HSE06 on r2SCAN geometries predicts that an O atom (bonded to 1 In and 2 Ga; 3.22 Å from the defect) at interstitial H (charge -1; as a hydroxyl; nearest metals Ga at 2.4 Å, Ga at 2.6 Å, Ga at 2.6 Å, Zn at 2.7 Å and Zn at 2.8 Å) in amorphous 1:1:4 indium-gallium-zinc oxide (remark: such values missed their lab check; a learned potential made the glass; it may ionize in a larger cell; metals trap two of the electrons, and in HSE06 such forms are almost never as stable as charge +1; includes a lasting rearrangement of the glass) has a C_Q(¹⁷O) of 4.99 MHz.